Calculated properties

With r²SCAN+rVV10, we obtain for Ce3NpS8Tl3 [R-3m, rhombohedral] an electrons per atom (filled shells, Tl 6s) of 1.9, a band centre from the valence band top (filled shells, Tl 6s) of -5.15 eV, an electrons per atom (filled shells, Tl 6p) of 0.9, an electrons per atom (filled shells, Ce 5d) of 1.7, an electrons per atom (filled shells, Ce 4f) of 1.2 and a band centre from the valence band top (filled shells, Ce 4f) of -0.34 eV.

Calculations on BeCl6GeRb2 [R3m, rhombohedral] with r²SCAN+rVV10 yield an electrons per atom (filled shells, Rb 4p) of 6.0, a band centre from the valence band top (filled shells, Rb 4p) of -10.10 eV, an electrons per atom (filled shells, Ge 4s) of 1.8, a band centre from the valence band top (filled shells, Ge 4s) of -5.23 eV, an electrons per atom (filled shells, Ge 4p) of 1.7 and an electrons per atom (filled shells, Cl 3p) of 5.5.

Calculations on Cs3O8TlV2 [P-3m1, trigonal] with r2SCAN meta-GGA yield an electrons per atom (filled shells, V 3d) of 3.0, a band centre from the valence band top (filled shells, V 3d) of -2.61 eV, an electrons per atom (filled shells, O 2p) of 4.9 and a band centre from the valence band top (filled shells, O 2p) of -1.58 eV.

Calculations on FeCo6 [C2/m] with r2SCAN meta-GGA yield an electrons per atom (filled shells, Fe 3d) of 6.7, a band centre from the Fermi level (filled shells, Fe 3d) of -3.31 eV, an electrons per atom (filled shells, Co 3d) of 7.7 and a band centre from the Fermi level (filled shells, Co 3d) of -3.23 eV.

Calculations on Sc2HfCu3 [Cmmm] with r2SCAN meta-GGA yield an electrons per atom (filled shells, Sc 3d) of 1.9, a band centre from the Fermi level (filled shells, Sc 3d) of -2.00 eV, an electrons per atom (filled shells, Hf 5d) of 3.3, a band centre from the Fermi level (filled shells, Hf 5d) of -2.39 eV, an electrons per atom (filled shells, Cu 3d) of 9.6 and a band centre from the Fermi level (filled shells, Cu 3d) of -3.52 eV.

Calculations on MgRhY [P-62m, hexagonal] with r2SCAN meta-GGA yield an electrons per atom (filled shells, Y 4d) of 2.1, a band centre from the Fermi level (filled shells, Y 4d) of -2.30 eV, an electrons per atom (filled shells, Rh 4d) of 8.7 and a band centre from the Fermi level (filled shells, Rh 4d) of -2.36 eV.

Calculations on Br5Cs2LiPb [Cmc21, orthorhombic] with r²SCAN+rVV10 yield an electrons per atom (filled shells, Cs 5p) of 6.0, a band centre from the valence band top (filled shells, Cs 5p) of -6.56 eV, an electrons per atom (filled shells, Pb 6s) of 2.0, a band centre from the valence band top (filled shells, Pb 6s) of -6.26 eV, an electrons per atom (filled shells, Pb 6p) of 1.4 and an electrons per atom (filled shells, Br 4p) of 5.6.

Calculations on BaRb2Sb2Sn [Pmc21, orthorhombic] with r²SCAN+rVV10 yield an electrons per atom (filled shells, Sn 5p) of 2.7, an electrons per atom (filled shells, Sb 5s) of 1.7, a band centre from the valence band top (filled shells, Sb 5s) of -8.62 eV, an electrons per atom (filled shells, Sb 5p) of 4.3 and a band centre from the valence band top (filled shells, Sb 5p) of -1.67 eV.

Calculations on RbCaInF6 [Imma] with r2SCAN meta-GGA yield an electrons per atom (filled shells, F 2p) of 5.7 and a band centre from the valence band top (filled shells, F 2p) of -1.15 eV.

With r²SCAN+U, we obtain for Sr11LaFe6Mo6O36 [P1] an electrons per atom (filled shells, Mo 4d) of 3.6, a band centre from the valence band top (filled shells, Mo 4d) of -5.12 eV, an electrons per atom (filled shells, O 2p) of 5.1 and a band centre from the valence band top (filled shells, O 2p) of -3.92 eV.

With r²SCAN+rVV10, we obtain for CH3NdO7S [P41] an electrons per atom (filled shells, S 3p) of 1.2, a band centre from the valence band top (filled shells, S 3p) of -6.08 eV, an electrons per atom (filled shells, O 2p) of 4.8 and a band centre from the valence band top (filled shells, O 2p) of -2.96 eV.

With r2SCAN meta-GGA, we obtain for H7O8P3U [P212121, orthorhombic] an electrons per atom (filled shells, P 3p) of 1.9, a band centre from the valence band top (filled shells, P 3p) of -5.01 eV, an electrons per atom (filled shells, O 2p) of 4.8 and a band centre from the valence band top (filled shells, O 2p) of -2.51 eV.

Calculations on LaMg4Zn8 [I4/mmm, tetragonal] with r2SCAN meta-GGA yield an electrons per atom (filled shells, La 5d) of 3.5, a band centre from the Fermi level (filled shells, La 5d) of -1.97 eV, an electrons per atom (filled shells, La 4f) of 0.2, a band centre from the Fermi level (filled shells, La 4f) of -1.45 eV, an electrons per atom (filled shells, Zn 3d) of 10 and a band centre from the Fermi level (filled shells, Zn 3d) of -7.69 eV.

Calculations on As3LaO9 [Cmcm, orthorhombic] with r2SCAN meta-GGA yield an electrons per atom (filled shells, La 5d) of 1.0, a band centre from the valence band top (filled shells, La 5d) of -3.44 eV, an electrons per atom (filled shells, La 4f) of 0.2, a band centre from the valence band top (filled shells, La 4f) of -2.41 eV, an electrons per atom (filled shells, As 4s) of 0.7 and a band centre from the valence band top (filled shells, As 4s) of -10.24 eV.

With r2SCAN meta-GGA, we obtain for GeNa2S4Sr [R3c, rhombohedral] an electrons per atom (filled shells, Ge 4s) of 1.2, a band centre from the valence band top (filled shells, Ge 4s) of -9.53 eV, an electrons per atom (filled shells, Ge 4p) of 2.2, an electrons per atom (filled shells, S 3p) of 5.0 and a band centre from the valence band top (filled shells, S 3p) of -1.47 eV.

Calculations on Cr2Te4V [Cm, monoclinic] with r2SCAN meta-GGA yield an electrons per atom (filled shells, Cr 3d) of 4.9, a band centre from the Fermi level (filled shells, Cr 3d) of -2.27 eV, an electrons per atom (filled shells, V 3d) of 3.8, a band centre from the Fermi level (filled shells, V 3d) of -1.36 eV, an electrons per atom (filled shells, Te 5s) of 1.8 and a band centre from the Fermi level (filled shells, Te 5s) of -11.46 eV.

Calculations on HfAu6In [C2/m] with r2SCAN meta-GGA yield an electrons per atom (filled shells, In 5p) of 2.5 and a band centre from the Fermi level (filled shells, In 5p) of -4.15 eV.

With r²SCAN+U+rVV10, we obtain for Fe2PdCl8 [C2/m] an electrons per atom (filled shells, Fe 3d) of 5.8, a band centre from the valence band top (filled shells, Fe 3d) of -5.81 eV, an electrons per atom (filled shells, Pd 4d) of 8.8, a band centre from the valence band top (filled shells, Pd 4d) of -1.69 eV, an electrons per atom (filled shells, Cl 3p) of 5.4 and a band centre from the valence band top (filled shells, Cl 3p) of -2.35 eV.

With r2SCAN meta-GGA, we obtain for Rh2PtSb [P4/mmm] an electrons per atom (filled shells, Rh 4d) of 8.4, a band centre from the Fermi level (filled shells, Rh 4d) of -2.70 eV, an electrons per atom (filled shells, Pt 5d) of 9.0, a band centre from the Fermi level (filled shells, Pt 5d) of -3.82 eV, an electrons per atom (filled shells, Sb 5s) of 1.6 and a band centre from the Fermi level (filled shells, Sb 5s) of -10.46 eV.

With r2SCAN meta-GGA, we obtain for B6Cd4O13 [I-43m, cubic] an electrons per atom (filled shells, Cd 4d) of 9.9, a band centre from the valence band top (filled shells, Cd 4d) of -6.12 eV, an electrons per atom (filled shells, B 2p) of 1.1, a band centre from the valence band top (filled shells, B 2p) of -5.74 eV, an electrons per atom (filled shells, O 2p) of 5.0 and a band centre from the valence band top (filled shells, O 2p) of -2.98 eV.

Calculations on C11H21N2O5P [P21, monoclinic] with r²SCAN+rVV10 yield an electrons per atom (filled shells, C 2p) of 2.9, a band centre from the valence band top (filled shells, C 2p) of -4.72 eV, an electrons per atom (filled shells, H 1s) of 0.7, a band centre from the valence band top (filled shells, H 1s) of -4.89 eV, an electrons per atom (filled shells, P 3p) of 1.2 and a band centre from the valence band top (filled shells, P 3p) of -5.93 eV.

Calculations on Cs2S6TiU2 [C2/m, monoclinic] with r²SCAN+rVV10 yield an electrons per atom (filled shells, Cs 5p) of 6.0, a band centre from the Fermi level (filled shells, Cs 5p) of -9.84 eV, an electrons per atom (filled shells, U 6d) of 2.3, an electrons per atom (filled shells, U 5f) of 2.9, a band centre from the Fermi level (filled shells, U 5f) of -0.98 eV and an electrons per atom (filled shells, Ti 3d) of 2.6.

With r²SCAN+U, we obtain for AcBaMnO4 [I4mm, tetragonal] an electrons per atom (filled shells, Ac 5f) of 0.4, a band centre from the Fermi level (filled shells, Ac 5f) of -3.45 eV, an electrons per atom (filled shells, O 2p) of 5.0 and a band centre from the Fermi level (filled shells, O 2p) of -3.38 eV.

With r2SCAN meta-GGA, we obtain for LuNiSn [Pnma, orthorhombic] an electrons per atom (filled shells, Lu 5d) of 2.2, a band centre from the Fermi level (filled shells, Lu 5d) of -2.67 eV, an electrons per atom (filled shells, Lu 4f) of 14, a band centre from the Fermi level (filled shells, Lu 4f) of -5.06 eV, an electrons per atom (filled shells, Ni 3d) of 8.9 and a band centre from the Fermi level (filled shells, Ni 3d) of -1.82 eV.

With r2SCAN meta-GGA, we obtain for SrAg2AlS4 [I222] an electrons per atom (filled shells, Ag 4d) of 9.7, a band centre from the Fermi level (filled shells, Ag 4d) of -3.89 eV, an electrons per atom (filled shells, Al 3p) of 1.7, an electrons per atom (filled shells, S 3p) of 4.9 and a band centre from the Fermi level (filled shells, S 3p) of -2.77 eV.

Calculations on GeNiYb [Pnma, orthorhombic] with r2SCAN meta-GGA yield an electrons per atom (filled shells, Ge 4s) of 1.2, a band centre from the Fermi level (filled shells, Ge 4s) of -8.92 eV, an electrons per atom (filled shells, Ge 4p) of 3.0 and a band centre from the Fermi level (filled shells, Ge 4p) of -2.87 eV.

With r2SCAN meta-GGA, we obtain for Co2GeNSr [Cmcm, orthorhombic] an electrons per atom (filled shells, Co 3d) of 7.7, a band centre from the Fermi level (filled shells, Co 3d) of -2.32 eV, an electrons per atom (filled shells, Ge 4s) of 1.5, a band centre from the Fermi level (filled shells, Ge 4s) of -9.15 eV, an electrons per atom (filled shells, Ge 4p) of 3.3 and a band centre from the Fermi level (filled shells, Ge 4p) of -3.15 eV.

Calculations on CuNa3S8Ti3 [R-3m, rhombohedral] with r2SCAN meta-GGA yield an electrons per atom (filled shells, Cu 3d) of 9.5, a band centre from the Fermi level (filled shells, Cu 3d) of -2.64 eV, an electrons per atom (filled shells, Ti 3d) of 2.6, a band centre from the Fermi level (filled shells, Ti 3d) of -3.51 eV, an electrons per atom (filled shells, S 3p) of 4.8 and a band centre from the Fermi level (filled shells, S 3p) of -3.49 eV.

Calculations on AlCa3FeO12Si3 [Ia-3, cubic] with r²SCAN+U yield an electrons per atom (filled shells, O 2p) of 5.2 and a band centre from the valence band top (filled shells, O 2p) of -2.46 eV.

Calculations on PbRh6U [P4/mmm, tetragonal] with r2SCAN meta-GGA yield an electrons per atom (filled shells, Pb 6s) of 1.5, a band centre from the Fermi level (filled shells, Pb 6s) of -9.17 eV, an electrons per atom (filled shells, Pb 6p) of 2.4 and a band centre from the Fermi level (filled shells, Pb 6p) of -4.17 eV.

Calculations on F8PaRb2Tl [I-4m2, tetragonal] with r2SCAN meta-GGA yield an electrons per atom (filled shells, Pa 6d) of 1.3, a band centre from the valence band top (filled shells, Pa 6d) of -3.68 eV, an electrons per atom (filled shells, Pa 5f) of 1.3, a band centre from the valence band top (filled shells, Pa 5f) of -2.61 eV, an electrons per atom (filled shells, F 2p) of 5.5 and a band centre from the valence band top (filled shells, F 2p) of -2.43 eV.

Calculations on LiTlRuCl6 [P312] with r²SCAN+rVV10 yield an electrons per atom (filled shells, Tl 6s) of 1.9, a band centre from the valence band top (filled shells, Tl 6s) of -3.47 eV, an electrons per atom (filled shells, Tl 6p) of 0.8, an electrons per atom (filled shells, Ru 4d) of 6.3, a band centre from the valence band top (filled shells, Ru 4d) of -3.29 eV and an electrons per atom (filled shells, Cl 3p) of 5.4.